First-principles data

Crystal  System  Functional  Remark  Result
Si on C's site near the interface of SiO2 on the polar faces of 4H-SiC (model 3)  0.7 Å into the 4H-SiC from interface 1, the Si face, (0001), of 4H-SiC against SiO2, at a site bonded to 4 Si  HSE06 hybrid DFT  one site in one model  net spin moment of the cell at charge 0 0.00 μB; shortest bond length of the Si atom, to O, charge state 0 1.648 Å; net atomic charge on the Si atom from IAO population analysis, charge state 0 1.06 e
nitrogen substituting for oxygen near the interface of amorphous HfO2 on amorphous SiO2  1.3 Å deep in the a-HfO2 layer measured from interface 1, bonded to 3 Hf  HSE06 hybrid DFT  one site in one model  net spin moment of the cell at charge +3 2 μB; shortest bond length of the N atom, to O, charge state +3 1.212 Å; net atomic charge on the N atom from IAO population analysis, charge state +3 -0.17 e; max. Hirshfeld spin per atom (N, q = +3) 0.97 μB